{"compound": "orthorhombic manganese(III) oxide", "space_group": "Pbcn", "method": "r²SCAN+rVV10", "crystal density [g/cc]": 5.37, "cohesion energy [eV atom⁻¹]": 5.16, "experiment": "Mn2O3 (Ia-3): cohesive energy = 4.701 eV per atom (enthalpy of atomisation at 298 K); Mn2O3 (cubic, Ia-3): density = 4.81 g/cm³ (specific gravity)"}